Task: estimate the rev-vdW-DF2 result for Ru(acac) adsorbed on Ru(0001) (acac: acetylacetonate).
Answer: q_Bader(ads) -0.19 e, work function change upon adsorption at one adsorbate per 1.02 nm² -1.26 eV and upper end of the adsorbate's harmonic vibrational spectrum 3110 cm^-1

Task: estimate the r2SCAN+rVV10 result for WF6 adsorbed on Ge(100)-(2×1), with one Cl on each dimer atom (coverage 0.78 per nm², intact).
Answer: total Bader charge summed over the adsorbate atoms, net of nuclear charge -0.05 e and shift in the local vacuum level above the surface upon adsorption -0.04 eV

Task: estimate the r2SCAN+rVV10 result for MoO2Cl2 on the fully Si–Cl terminated Si(111) surface (not dissociated, surface concentration 0.87E14 cm-2).
Answer: total Bader charge summed over the adsorbate atoms, net of nuclear charge 0.00 e and shift in the local vacuum level above the surface upon adsorption 0.18 eV

Q: What does r2SCAN+rVV10 give for adsorbed ZrCl4 on the clean p(2×2)-reconstructed Si0.5Ge0.5(100) surface with buckled dimers (not dissociated, surface concentration 0.82E14 cm-2) (remark: one random arrangement of the alloy)?
A: The total Bader charge summed over the adsorbate atoms, net of nuclear charge is -0.38 e and the shift in the local vacuum level above the surface upon adsorption is 0.35 eV.

Task: estimate the r2SCAN+rVV10 result for NO adsorbed on TiN(111) terminated by a complete O layer on the sites of the next N layer (not dissociated, surface concentration 1.08E14 cm-2) (remark: an idealized termination; a bond of the surface opens).
Answer: total Bader charge summed over the adsorbate atoms, net of nuclear charge -0.43 e, Φ(with adsorbate) − Φ(without adsorbate) -0.39 eV and magnitude of the net Hirshfeld spin moment on the adsorbate 1.36 μ_B

Task: estimate the rev-vdW-DF2 result for Co(tmeda)Cl adsorbed on Al/Co-terminated CoAl(110) (tmeda: tetramethylethylenediamine) (remark: some starts fell apart, so it may be short-lived).
Answer: q_Bader(ads) -0.54 e, work function change upon adsorption at one adsorbate per 1.6 nm² -1.30 eV and upper end of the adsorbate's harmonic vibrational spectrum 3045 cm^-1

Task: estimate the rev-vdW-DF2 result for Al(C2H5)3 adsorbed on the Al-terminated Al3Ti(110) surface pre-covered by 6.4 I nm⁻² (cell cross-section 1.4 nm^2).
Answer: q_Bader(ads) -0.05 e, change in surface work function after adsorption 0.21 eV and upper end of the adsorbate's harmonic vibrational spectrum 2980 cm^-1

Q: What does rev-vdW-DF2 give for H adatom on Co/Si-terminated CoSi2(110)?
A: The q_Bader(ads) is -0.48 e, the work function change upon adsorption at one adsorbate per 1.21 nm² is -0.03 eV and the upper end of the adsorbate's harmonic vibrational spectrum is 1382 cm^-1.

Q: What does r2SCAN+rVV10 give for hydroxylated bixbyite Y2O3(111) (3.1 bridging OH per nm²) with adsorbed SiH2I2 (not dissociated, surface concentration 0.52E14 cm-2) (remark: at best metastable, as a reacted form is lower in r2SCAN+rVV10)?
A: The total Bader charge summed over the adsorbate atoms, net of nuclear charge is -0.03 e and the shift in the local vacuum level above the surface upon adsorption is 1.02 eV.

Q: What does rev-vdW-DF2 give for TiCl(ads) on TiSi2(111) (C54 phase, Si termination) with a precoverage of 8.8 Si/nm² (cell cross-section 1.36 nm^2)?
A: The q_Bader(ads) is 0.76 e, the change in surface work function after adsorption is 0.27 eV and the upper end of the adsorbate's harmonic vibrational spectrum is 420 cm^-1.

Q: What does r2SCAN+rVV10 give for dicobalt hexacarbonyl tert-butylacetylene adsorbed on bare anatase TiO2(101) (not dissociated, surface concentration 0.52E14 cm-2)?
A: The total Bader charge summed over the adsorbate atoms, net of nuclear charge is 0.02 e and the shift in the local vacuum level above the surface upon adsorption is -0.32 eV.

Task: estimate the r2SCAN+rVV10 result for atomic O adsorbed on 4H-SiC(000-1), with one H on each top C atom (coverage 1.02 per nm²) (remark: at best metastable, as a reacted form is lower in r2SCAN+rVV10; a bond of the surface opens).
Answer: total Bader charge summed over the adsorbate atoms, net of nuclear charge -1.41 e, shift in the local vacuum level above the surface upon adsorption 0.29 eV and magnitude of the net Hirshfeld spin moment on the adsorbate 0.00 μ_B